First-principles data

Formula	Case	Functional	Remark	Energy of the crystal that it was cut from relative to the bulk wurtzite (P63mc) phase [meV per cation]
a free-standing (110) film of 5 cation layers cut from rock salt (Fm-3m) ZnO	bare	r2SCAN on r2SCAN+rVV10 geometries	not checked against measurements	203.3